Fe₁₄AlSn (#65), +2% biaxial strain in the (010) plane, other dimensions held
functional: DFT-PBEsol
average nearest-neighbor distance ⟨dNN⟩: 2.454 angstrom
shortest center-to-vertex distance in the Al coordination polyhedron: 2.488 angstrom
longest Al–neighbour distance in the first coordination sphere: 2.967 angstrom

Ti₃Hf₃C₄ (#156), on the lattice of Ti3V3C4
functional: DFT-r2SCAN
average nearest-neighbor distance ⟨dNN⟩: 2.070 angstrom
avg. 1NN shell distance (Hf site): 2.189 angstrom

Ta₂W₄Mo (#166), +2.4% uniaxial strain along [0001], other dimensions held
functional: DFT-r2SCAN
average nearest-neighbor distance ⟨dNN⟩: 2.752 angstrom
shortest center-to-vertex distance in the Mo coordination polyhedron: 2.769 angstrom
longest Mo–neighbour distance in the first coordination sphere: 2.828 angstrom

Ni₅PbGe (#123), on the lattice of Pt5PbGe
functional: DFT-PBEsol
average nearest-neighbor distance ⟨dNN⟩: 2.589 angstrom
avg. 1NN shell distance (Ni site): 2.736 angstrom

GeSiO₄ (#109), +3% biaxial strain in the (001) plane, other dimensions held
functional: DFT-r2SCAN
average nearest-neighbor distance ⟨dNN⟩: 1.791 angstrom
shortest center-to-vertex distance in the Si coordination polyhedron: 1.768 angstrom
longest Si–neighbour distance in the first coordination sphere: 1.939 angstrom

FePtSe (#164), on the lattice of FeNiSe
functional: r²SCAN+D3(BJ)
average nearest-neighbor distance ⟨dNN⟩: 2.462 angstrom
average distance from the Pt site to its 10 nearest neighbors: 2.634 angstrom

SrCaPd₂O₆ (#38), -2.4% uniaxial strain along [010], other dimensions held
functional: DFT-r2SCAN
average nearest-neighbor distance ⟨dNN⟩: 2.081 angstrom
shortest center-to-vertex distance in the Pd coordination polyhedron: 1.989 angstrom
longest Pd–neighbour distance in the first coordination sphere: 2.035 angstrom

GeIn₄STe₆ (#164), on the lattice of GeBi4STe6
functional: r²SCAN+rVV10
average nearest-neighbor distance ⟨dNN⟩: 2.918 angstrom
average distance from the In site to its 6 nearest neighbors: 2.998 angstrom

SrLu₂HfO₆ (#148), +2% biaxial strain in the (0001) plane, other dimensions held
functional: DFT-HSE06
average nearest-neighbor distance ⟨dNN⟩: 2.175 angstrom
shortest center-to-vertex distance in the Sr coordination polyhedron: 2.569 angstrom
longest Sr–neighbour distance in the first coordination sphere: 2.569 angstrom

TaRu₃ (#221), on the lattice of VRu3
functional: DFT-r2SCAN
average nearest-neighbor distance ⟨dNN⟩: 2.669 angstrom
average distance from the Ta site to its 12 nearest neighbors: 2.669 angstrom

PdCoPt₄ (#47), on the lattice of PdCoNi4
functional: DFT-PBEsol
average nearest-neighbor distance ⟨dNN⟩: 2.459 angstrom
average distance from the Pt site to its 12 nearest neighbors: 2.510 angstrom

Pb₂ZrSnO₆ (#99), on the lattice of Pb2ZrTiO6
functional: DFT-PBEsol
average nearest-neighbor distance ⟨dNN⟩: 2.111 angstrom
avg. 1NN shell distance (Sn site): 1.977 angstrom

In₄BiAs₂ (#1), on the lattice of Sn4BiAs2
functional: DFT-PBEsol
average nearest-neighbor distance ⟨dNN⟩: 2.728 angstrom
avg. 1NN shell distance (In site): 2.915 angstrom

low-temperature orthorhombic La₂CuO₄, +2.25% shear strain between [001] and [100]
functional: DFT-r2SCAN
average nearest-neighbor distance ⟨dNN⟩: 2.146 angstrom
shortest center-to-vertex distance in the Cu coordination polyhedron: 1.891 angstrom
longest Cu–neighbour distance in the first coordination sphere: 1.931 angstrom

PbMgSe₂ (#26), on the lattice of PbCdSe2
functional: DFT-HSE06
average nearest-neighbor distance ⟨dNN⟩: 2.651 angstrom
average distance from the Mg site to its 4 nearest neighbors: 2.602 angstrom

Gd₃TiO (#115), on the lattice of Gd3ZrO
functional: DFT-PBEsol
remark: doubtful
average nearest-neighbor distance ⟨dNN⟩: 2.595 angstrom
average distance from the Ti site to its 12 nearest neighbors: 3.392 angstrom

Ta₃VMn₄Co₈ (#221), +1.5% biaxial strain in the (111) plane, other dimensions held
functional: DFT-PBEsol
average nearest-neighbor distance ⟨dNN⟩: 2.510 angstrom
shortest center-to-vertex distance in the Co coordination polyhedron: 2.475 angstrom
longest Co–neighbour distance in the first coordination sphere: 3.004 angstrom

Ga₃Al₃N₅P (#25), -1.5% uniaxial strain along [010], other dimensions held
functional: DFT-r2SCAN
average nearest-neighbor distance ⟨dNN⟩: 1.954 angstrom
shortest center-to-vertex distance in the Ga coordination polyhedron: 1.958 angstrom
longest Ga–neighbour distance in the first coordination sphere: 1.975 angstrom

Ag₂PbTe₃ (#36), on the lattice of Ag2GeTe3
functional: DFT-PBEsol
average nearest-neighbor distance ⟨dNN⟩: 2.728 angstrom
average distance from the Pb site to its 4 nearest neighbors: 3.043 angstrom

LiHSe (Pmc21), on the lattice of LiHS
functional: DFT-PBEsol
average nearest-neighbor distance ⟨dNN⟩: 1.817 angstrom
avg. 1NN shell distance (Se site): 1.490 angstrom

IrSi (#59), on the lattice of NiSi
functional: DFT-r2SCAN
average nearest-neighbor distance ⟨dNN⟩: 2.227 angstrom
average distance from the Ir site to its 10 nearest neighbors: 2.504 angstrom

Mn₃STe₂ (#156), on the lattice of Zn3STe2
functional: DFT-PBEsol
average nearest-neighbor distance ⟨dNN⟩: 2.482 angstrom
average distance from the Mn site to its 4 nearest neighbors: 2.550 angstrom

CoRu₂ (#63), on the lattice of CoNi2
functional: DFT-PBEsol
average nearest-neighbor distance ⟨dNN⟩: 2.417 angstrom
average distance from the Ru site to its 12 nearest neighbors: 2.453 angstrom

BaYLiSSe₂ (#63), on the lattice of BaScLiSSe2
functional: DFT-r2SCAN
average nearest-neighbor distance ⟨dNN⟩: 2.585 angstrom
average distance from the Y site to its 6 nearest neighbors: 2.778 angstrom

AgPtAu6 (I4/mmm), on the lattice of MgPtAu6
functional: DFT-r2SCAN
average nearest-neighbor distance ⟨dNN⟩: 2.870 angstrom
average distance from the Ag site to its 12 nearest neighbors: 2.870 angstrom

Pb5BeS3Se3 (P3m1), on the lattice of Hg5BeS3Se3
functional: DFT-r2SCAN
average nearest-neighbor distance ⟨dNN⟩: 2.484 angstrom
average distance from the Pb site to its 4 nearest neighbors: 2.635 angstrom

scheelite GdAsO₄, on the lattice of GdTaO4
functional: DFT-PBEsol
average nearest-neighbor distance ⟨dNN⟩: 1.836 angstrom
average distance from the As site to its 4 nearest neighbors: 1.723 angstrom

Y₅Cu₄Ga (#123), +2.4% uniaxial strain along [001], other dimensions held
functional: DFT-r2SCAN
average nearest-neighbor distance ⟨dNN⟩: 3.033 angstrom
shortest center-to-vertex distance in the Cu coordination polyhedron: 3.022 angstrom
longest Cu–neighbour distance in the first coordination sphere: 3.033 angstrom

In2AlBAs4 (Amm2), on the lattice of In2AlBP4
functional: DFT-r2SCAN
average nearest-neighbor distance ⟨dNN⟩: 2.249 angstrom
avg. 1NN shell distance (As site): 2.266 angstrom

Mn4CoRh7Al4 (P-43m), on the lattice of Mn4CoCu7Al4
functional: DFT-PBEsol
average nearest-neighbor distance ⟨dNN⟩: 2.496 angstrom
average distance from the Rh site to its 8 nearest neighbors: 2.524 angstrom

TiCl₃, isolated sheet, +2% uniaxial strain along a shortest lattice vector
functional: DFT-r2SCAN
average nearest-neighbor distance ⟨dNN⟩: 2.410 angstrom
thickness d from the bottommost to the topmost atom: 3.023 angstrom
shortest center-to-vertex distance in the Ti coordination polyhedron: 2.398 angstrom
longest Ti–neighbour distance in the first coordination sphere: 2.467 angstrom
in-plane lateral strain: -3.225 %

SrCaO2 (R-3m), +2% biaxial strain in the (0001) plane, other dimensions held
functional: DFT-HSE06
average nearest-neighbor distance ⟨dNN⟩: 2.507 angstrom
shortest center-to-vertex distance in the Sr coordination polyhedron: 2.573 angstrom
longest Sr–neighbour distance in the first coordination sphere: 2.573 angstrom